DFT results

According to r2SCAN, Pt2AgZn6 (space group C2/m) has a resistivity × MFP, worst axis of 12.2 ×10⁻¹⁶ Ω m².